With r2SCAN+D3(BJ)-ATM, we obtain for Pd8InSn2 [Immm] a ΔH_f of -0.5 eV per atom.
With PBEsol, we obtain for Pb6Cd2TeSSe6 [I4mm] a ΔH_f of -0.5 eV per atom.